First-principles data

We ran PET-OMAD-S (machine-learned potential) on Zr2SiGeO8 (I-4m2) and found that its mixing energy relative to ZrSiO4 and ZrGeO4 in the I41/amd structure is 5.696 meV atom⁻¹.